| Crystal | Symmetry | Functional | Result |
|---|---|---|---|
| Mg8PdAu2 | C2/m, #12 | r2SCAN | K0 62 GPa |
| Am6ZrO12 | R-3, #148 | r2SCAN | μ_Am 5.12 μB |
| MgCu4Sn-type GdMgNi4 | - | r2SCAN | bare plasma frequency ωpl 3.50 eV; vF,rms 3.70 ×10⁵ m/s; product of electrical resistivity ρ and carrier mean free path λ 15.6 ×10⁻¹⁶ Ω m²; spin polarisation of the current 27 % |
| Ba2CuAu4Ga3 | P-4m2 | r2SCAN | bare plasma frequency ωpl 4.34 eV; vF,rms 5.41 ×10⁵ m/s; product of electrical resistivity ρ and carrier mean free path λ 15.5 ×10⁻¹⁶ Ω m²; minimum plasma frequency 3.54 eV; largest principal value of ωp 4.69 eV; resistivity scaling figure of merit ρλ for the best axis 13.0 ×10⁻¹⁶ Ω m² |